Simulation summary

An inhibitor layer of butyltrihydroxysilane (bound by Si(nBu)(OH)3 + OH* → SiC4H11O3* + H2O) on amorphous Al2O3 with 7.2 OH per nm² (1.11 nm² cell) was studied in r²SCAN+rVV10 (remark: this method missed its lab check on layers' densities and losses; one patch of a glass that a learned potential made; sensitive to the site; the slab has a lower form), where its coverage-dependent reaction energy per added molecule (0 to 0.9 molecules per nm²) equals -1.44 eV, its coverage-dependent reaction energy per added molecule (0.9 to 1.8 molecules per nm²) equals -1.03 eV, its coverage-dependent reaction energy per added molecule (1.8 to 2.7 molecules per nm²) equals -1.00 eV, its coverage-dependent reaction energy per added molecule (2.7 to 3.6 molecules per nm²) equals -0.93 eV and its coverage-dependent reaction energy per added molecule (3.6 to 4.5 molecules per nm²) equals -0.04 eV.

Within optB88-vdW on rev-vdW-DF2 geometries, an ordered monolayer of the alcohol C8H18O (R-OH → RO* + ½ H2, R = octyl) on bare (111)-oriented copper surface (remark: not checked against measurements; a small difference, which magnifies errors) is found to have a ΔE per added molecule (3.64 → 4.55 molecules/nm², ΔE < 0 favorable) of -1.0 eV and a ΔE per added molecule (4.55 → 5.21 molecules/nm², ΔE < 0 favorable) of -0.8 eV.

Within rev-vdW-DF2//r²SCAN+rVV10, an inhibitor layer of 1-hexyne (bound by BuCCH → C6H9* + ½ H2) on Mo (110), bare (A = 1.54 nm² per cell) (remark: r2SCAN+rVV10 missed its lab check on layers' densities and losses) is found to have a coverage-dependent reaction energy per added molecule (3.9 to 4.6 molecules per nm²) of -2.74 eV, a coverage-dependent reaction energy per added molecule (4.6 to 5.2 molecules per nm²) of -1.91 eV, a coverage-dependent reaction energy per added molecule (5.2 to 5.9 molecules per nm²) of -1.98 eV and a coverage-dependent reaction energy per added molecule (5.9 to 6.5 molecules per nm²) of -0.15 eV.

An inhibitor layer of 3-hexyne (bound by hexyne → C6H9* + H*) on pristine C54-TiSi₂(001) (A = 1.57 nm² per cell) was studied in optB88-vdW//r²SCAN+rVV10 (remark: r2SCAN+rVV10 missed its lab check on layers' densities and losses; the slab has a lower form), where its coverage-dependent reaction energy per added molecule (0 to 0.6 molecules per nm²) equals -2.46 eV, its coverage-dependent reaction energy per added molecule (0.6 to 1.3 molecules per nm²) equals -2.25 eV, its coverage-dependent reaction energy per added molecule (1.3 to 1.9 molecules per nm²) equals -2.04 eV, its coverage-dependent reaction energy per added molecule (1.9 to 2.6 molecules per nm²) equals -2.17 eV and its coverage-dependent reaction energy per added molecule (2.6 to 3.2 molecules per nm²) equals -0.27 eV.

Within optB88-vdW//r²SCAN+rVV10, an inhibitor layer of bis(dimethylamino)dimethylsilane (bound by SiMe2(NMe2)2 + H* → SiC4H12N* + C2H7N) on TiN(111) ending in a complete oxygen layer at the would-be nitrogen sites, with every third O atom bonded to H (A = 1.62 nm² per cell) (remark: r2SCAN+rVV10 missed its lab check on layers' densities and losses; sensitive to the site; some protons have moved; this layer may not form) is found to have a coverage-dependent reaction energy per added molecule (0 to 0.6 molecules per nm²) of -2.06 eV, a coverage-dependent reaction energy per added molecule (0.6 to 1.2 molecules per nm²) of -1.25 eV, a coverage-dependent reaction energy per added molecule (1.2 to 1.8 molecules per nm²) of -0.76 eV and a coverage-dependent reaction energy per added molecule (1.8 to 2.5 molecules per nm²) of -0.64 eV.

An inhibitor layer of pyridine (bound by pyridine → pyridine*) on amorphous SiO₂ with 4.1 OH/nm² (A = 1.45 nm² per cell) was studied in ωB97M-V//r²SCAN+rVV10 (remark: r2SCAN+rVV10 missed its lab check on layers' densities and losses; one more molecule would fit; one patch of a glass that a learned potential made; the slab has a lower form; this layer may not form), where its coverage-dependent reaction energy per added molecule (1.4 to 2.1 molecules per nm²) equals -0.76 eV and its coverage-dependent reaction energy per added molecule (2.1 to 2.8 molecules per nm²) equals -0.64 eV.

Within optB88-vdW//r²SCAN+rVV10, an inhibitor layer of benzenethiol (bound by PhSH + OH* → C6H5S* + H2O) on amorphous HfO₂ with 6.7 OH/nm² (A = 1.19 nm² per cell) (remark: r2SCAN+rVV10 missed its lab check on layers' densities and losses; one patch of a glass that a learned potential made) is found to have a coverage-dependent reaction energy per added molecule (0 to 0.8 molecules per nm²) of -0.30 eV, a coverage-dependent reaction energy per added molecule (0.8 to 1.7 molecules per nm²) of -0.14 eV, a coverage-dependent reaction energy per added molecule (1.7 to 2.5 molecules per nm²) of -0.19 eV and a coverage-dependent reaction energy per added molecule (2.5 to 3.3 molecules per nm²) of -0.10 eV.

An inhibitor layer of iodoethane (bound by EtI → C2H4* + I* + ½ H2) on bare Ru(0001) (1.57 nm² cell) was studied in r²SCAN+rVV10 (remark: this method missed its lab check on layers' densities and losses; the first product reacted further), where its coverage-dependent reaction energy per added molecule (0 to 0.6 molecules per nm²) equals -3.25 eV, its coverage-dependent reaction energy per added molecule (0.6 to 1.3 molecules per nm²) equals -3.15 eV, its coverage-dependent reaction energy per added molecule (1.3 to 1.9 molecules per nm²) equals -3.05 eV, its coverage-dependent reaction energy per added molecule (1.9 to 2.5 molecules per nm²) equals -3.04 eV and its coverage-dependent reaction energy per added molecule (2.5 to 3.2 molecules per nm²) equals -0.77 eV.

Within r²SCAN+rVV10, an inhibitor layer of tris(dimethylamino)(methyl)silane (bound by SiMe(NMe2)3 → SiC5H15N2* + C2H6N*) on W (110), bare (A = 1.48 nm² per cell) (remark: this method missed its lab check on layers' densities and losses) is found to have a coverage-dependent reaction energy per added molecule (0 to 0.7 molecules per nm²) of -3.89 eV, a coverage-dependent reaction energy per added molecule (0.7 to 1.3 molecules per nm²) of -2.68 eV and a coverage-dependent reaction energy per added molecule (1.3 to 2 molecules per nm²) of 3.83 eV.

An ordered monolayer of the phosphonic acid C6H6F9O3P (R-PO(OH)2 → RPO3H* + H*, R = 1H,1H,2H,2H-perfluorohexyl, H* on a surface anion) on clean Cu₂O(111) surface was studied in rev-vdW-DF2 (remark: not checked against measurements; a non-stoichiometric surface may be more stable; a small difference, which magnifies errors; at one density or more, a proton has passed between the heads, so the equation gives their average form; at one density or more, includes a rearrangement of the surface; at one density or more, protons moved, so the layer isn't quite the equation's product), where its ΔE per added molecule (1.61 → 2.15 molecules/nm², ΔE < 0 favorable) equals -2.9 eV.

An inhibitor layer of butanal (bound by butanal → C4H8O*, opening a bond of the surface) on a-Si₃N₄ with 4.3 NH₂/nm² and 4.3 NH/nm² (A = 1.16 nm² per cell) was studied in rev-vdW-DF2//r²SCAN+rVV10 (remark: r2SCAN+rVV10 missed its lab check on layers' densities and losses; one more molecule would fit; one patch of a glass that a learned potential made; the slab has a lower form; this layer may not form), where its coverage-dependent reaction energy per added molecule (0 to 0.9 molecules per nm²) equals -1.47 eV and its coverage-dependent reaction energy per added molecule (0.9 to 1.7 molecules per nm²) equals -0.89 eV.

Within HSE06-D3(BJ)//r²SCAN+rVV10, an inhibitor layer of trimethoxy(propyl)silane (bound by Si(nPr)(OMe)3 + H* → SiC5H13O2* + CH4O) on a-WO₃ with 4.1 OH/nm² (W native oxide model) (A = 1.46 nm² per cell) (remark: r2SCAN+rVV10 missed its lab check on layers' densities and losses; one patch of a glass that a learned potential made) is found to have a coverage-dependent reaction energy per added molecule (0 to 0.7 molecules per nm²) of -0.95 eV, a coverage-dependent reaction energy per added molecule (0.7 to 1.4 molecules per nm²) of -0.78 eV, a coverage-dependent reaction energy per added molecule (1.4 to 2 molecules per nm²) of -0.70 eV and a coverage-dependent reaction energy per added molecule (2 to 2.7 molecules per nm²) of 0.10 eV.

Within r²SCAN+rVV10, an inhibitor layer of butanal (bound by butanal + H* → C4H9O*) on Si(100)-(2×1), with one H on each dimer atom (1.18 nm² cell) (remark: this method missed its lab check on layers' densities and losses; this layer may not form) is found to have a coverage-dependent reaction energy per added molecule (0 to 0.8 molecules per nm²) of -1.90 eV, a coverage-dependent reaction energy per added molecule (0.8 to 1.7 molecules per nm²) of -1.92 eV, a coverage-dependent reaction energy per added molecule (1.7 to 2.5 molecules per nm²) of -1.95 eV, a coverage-dependent reaction energy per added molecule (2.5 to 3.4 molecules per nm²) of -2.09 eV, a coverage-dependent reaction energy per added molecule (3.4 to 4.2 molecules per nm²) of -1.88 eV and a coverage-dependent reaction energy per added molecule (4.2 to 5.1 molecules per nm²) of -2.10 eV.

Within r²SCAN+rVV10, an inhibitor layer of ethanol (bound by EtOH → C2H5O* + ½ H2) on bare Pt(111) (1.67 nm² cell) (remark: this method missed its lab check on layers' densities and losses) is found to have a coverage-dependent reaction energy per added molecule (3.6 to 4.2 molecules per nm²) of -0.26 eV and a coverage-dependent reaction energy per added molecule (4.2 to 4.8 molecules per nm²) of -0.07 eV.

Within r²SCAN+rVV10 on rev-vdW-DF2 geometries, an ordered monolayer of the phosphonic acid C2H7O3P (R-PO(OH)2 → RPO3H* + H*, R = ethyl, H* on a surface anion) on bare monoclinic ZrO2(-111) (remark: not checked against measurements; a small difference, which magnifies errors; at one density or more, a proton has passed between the heads, so the equation gives their average form; at one density or more, protons moved, so the layer isn't quite the equation's product) is found to have a ΔE per added molecule (2.25 → 4.51 molecules/nm², ΔE < 0 favorable) of -2.1 eV.

Within r²SCAN+rVV10 on rev-vdW-DF2 geometries, an ordered monolayer of the silanetriol C8H20O3Si (O-H* + R-Si(OH)3 → O-Si(OH)2R* + H2O, R = octyl) on 4H-SiC(0001), with one OH on each top Si atom (remark: not checked against measurements; on the hexagonally stacked one of this polytype's two terraces; the silanes aren't cross-linked; a small difference, which magnifies errors) is found to have a ΔE per added molecule (3.49 → 4.07 molecules/nm², ΔE < 0 favorable) of -1.5 eV and a ΔE per added molecule (4.07 → 4.88 molecules/nm², ΔE < 0 favorable) of 2.4 eV.